Formula	Symmetry	Case	Theory	Remark	Result
reaction Ru(C6H6)(chd)* → Ru(cyclo[CCHCHCHCHCH])(chd)* + H* on Ru(0001) precovered with 2.5 CN per nm²	-	1.59 nm² cell, chd: 1,3-cyclohexadiene	harmonic transition-state theory on rev-vdW-DF2	this method missed its lab check on clean surfaces' barriers	lg(k_fwd/s⁻¹) at 200 °C 6.1; lg(k_fwd/s⁻¹) at 300 °C 7.3; lg(k_fwd/s⁻¹) at 400 °C 8.1; log10 of the reverse rate coefficient in s⁻¹ per surface site at 300 °C, for unit coverages of the reacting species -17.1
gas-phase dissociative electron attachment e⁻ + AlMe2(NCO) → AlMe2 + NCO⁻	-	-	ωB97M-V//ωB97X-D3(BJ)	not checked against measurements	thermodynamic energy threshold E_thr at 0 K 2.04 eV
OH,H-co-terminated Si(100)-(2×1), one OH and one H per dimer, with same-side placement of every OH in the row	-	etch step (*Si)2(*SiH)Si(OH) + HF(g) → (*Si)(*SiH)SiF(OH) + *SiH (HF breaking the Si-Si back bond), 1.18 nm² surface cell	ωB97M-V//r²SCAN+rVV10 with a CCSD(T) cluster correction	r2SCAN+rVV10 missed its lab check on barriers	activation barrier relative to the adsorbed state 2.04 eV; apparent activation barrier relative to the separated reactants 1.40 eV; backward reaction barrier 2.23 eV
monoclinic gallium oxide	-	interstitial As	r²SCAN with HSE06 band edges	a lower state may be missing; such peaks were too low in GaN	PL band maximum ħω_max for radiative capture of a VBM hole in charge state +1 1.11 eV
amorphous oxide with a metal composition of In:Ga:Zn = 1:1:2	-	O atom (bonded to 1 In, 1 Ga and 2 Zn; 2.70 Å from the defect) at interstitial H (charge +1; as a hydroxyl; nearest metals Zn at 2.2 Å, Zn at 2.4 Å, Zn at 2.5 Å, Ga at 2.5 Å and In at 2.7 Å)	r2SCAN	not checked against measurements; a learned potential made the glass; without the cell's charged background, about 0.2 eV higher per unit of positive charge; with the core hole its sign may differ	initial-state O 1s core-level binding energy shift relative to the O average in the defect-free film 0.34 eV; O 1s BE shift (initial state only, same atom, defective minus pristine) 0.27 eV
reaction Ca(OH)2(g) + e⁻ → Ca(OH)(g) + OH⁻(g)	-	-	B2GP-PLYP-D3(BJ)//ωB97X-D3(BJ)	not checked against measurements	thermodynamic energy threshold E_thr at 0 K 2.84 eV
InGaZnO4 (amorphous)	-	O atom (bonded to 2 Ga and 1 Zn; 3.65 Å from the defect) at an O vacancy (charge +2; the missing O was bonded to 2 Ga and 1 Zn; nearest metals Zn at 1.9 Å, Ga at 2.1 Å, Ga at 2.7 Å, In at 3.6 Å and Ga at 3.8 Å)	HSE06 on r²SCAN geometries	such values missed their lab check; a learned potential made the glass; includes a lasting rearrangement of the glass	nuclear quadrupole coupling constant C_Q of ¹⁷O 5.22 MHz
hexagonal tantalum nitride	#187	WC-type, (0001)[1-100] shear under constant 2 GPa hydrostatic tension, other stress components relaxed, stress and strain relative to the hydrostatic state	r2SCAN	-	strain normal to the shear plane at 15.8% shear strain 1.1 %; strain normal to the shear plane at 17.5% shear strain 1.2 %; strain normal to the shear plane at 21% shear strain 1.5 %
water-solvated [Mn(C3H2O4)(H2O)4] complex	-	octahedral, sextet, ligand bound by 2 carboxyl O; ligand, in any protonation state: malonate	B3LYP-D4/C-PCM with no outer waters	-	O–H distance for the bond involving the most positive hydrogen atom 0.971 Å; ZPE correction 392.2 kJ mol⁻¹; CN_Mn 6
F-terminated m-ZrO2(-111) (18.0 F nm⁻²)	-	reaction Zr(OCH3)2* + F* + Si(CH3)3(OCH3)(g) → Zr(OCH3)3* + SiF(CH3)3(g) at a top Zr atom (originally bonded to already come out onto the surface, 6.4 Å from its site, and has 6 F), on a reconstructed surface, cell area 1.33 nm²	RPBE//r²SCAN+rVV10	not checked against measurements; includes a rearrangement of the surface; the surface has many rebuilt forms, and lower ones may exist; the surface is metastable, as it has a lower form	reaction energy for uptake of the ligand -0.11 eV
Cu	Fm-3m	W-Cl pair (W on Cu's site and Cl on Cu's site), 108-site supercell	PBEsol on rescaled r²SCAN geometries	the same calculation in r2SCAN missed its lab check on indium's pairs in Cu and Ag	binding energy (most stable structure identified, positive for attraction and negative for repulsion) 0.101 eV
H-precovered Si(001)-(2×1), reaction site excepted, with one Sn atom as the nearest non-bonded top-layer neighbour of like type	-	reaction Si2H6(g) → SiH3* + SiH3* (dissociative adsorption) at the two atoms of one dimer (bare Si and bare Si), 2.36 nm² surface cell	transition-state theory on r²SCAN+rVV10	this method missed its lab check on barriers	log₁₀ of the first-order rate constant for reaction from the adsorbed state, in s⁻¹, at 800 °C 10.6; log₁₀ of the first-order rate constant for reaction from the adsorbed state, in s⁻¹, at 1000 °C 10.9